[HSE06] AgNiF2 in R-3m: theoretical band gap = 0.00 eV
[HSE06] monoclinic C10H12N6O in C2/c, No. 15: theoretical band gap = 2.58 eV
[HSE06] C8H3Cl2FN2 in P21/c: theoretical band gap = 3.68 eV
[HSE06] Co2(PO4)(OH) in Pnnm: theoretical band gap = 4.34 eV
[r²SCAN+rVV10] Tl2PuBr2Cl4 in C2/m: theoretical band gap = 1.03 eV
[r2SCAN] LaIrPd2Al4 in R-3m: theoretical band gap = 0.00 eV
[HSE06] triclinic K2MgSi4O10 in P-1, No. 2: theoretical band gap = 6.16 eV
[HSE06] rhombohedral Mg2SnS in R-3m, No. 166: theoretical band gap = 0.00 eV
[HSE06] Sr(N3)Cl in P21/m: theoretical band gap = 5.59 eV
[HSE06] monoclinic HoICl2 in C2/m, No. 12 (remark: 4f levels left out): theoretical band gap = 4.46 eV
[HSE06] monoclinic IrBrCl3 in Cc, No. 9: theoretical band gap = 0.71 eV
[r2SCAN] orthorhombic PtAgAu2 in Cmmm, No. 65: theoretical band gap = 0.00 eV